First-principles data

NiPt3(11-20) surface [No. 166], 6.8 Å thick film
functional: HSE03
calculated band gap: 0.00 eV

SnNi5As2, (001)-oriented film, roughly 11 angstroms thick, using the ordered phase's crystallographic axes, outermost arsenic atoms replaced by antimony
functional: MS1
calculated band gap: 0.00 eV

Co3Ni3Cu [P63/m], (0001) surface, 10.0 Å film
functional: HSE
calculated band gap: 0.00 eV

AlRhIrMg(110) surface [No. 216], 4.3 Å thick film
functional: HSE12s
calculated band gap: 0.00 eV